Q: What does r2SCAN+rVV10 give for BiSc2O2 in I4/mmm, no. 139?
A: The E_form is -2.83 eV/atom.

Task: estimate the r2SCAN result for LuAgGa2 in Cmcm, no. 63.
Answer: ρ_calc 9.42 g/cm^3, cohesive energy (E_coh) 3.66 eV/atom and total density of states (TDOS) at E_F 0.339 per eV per atom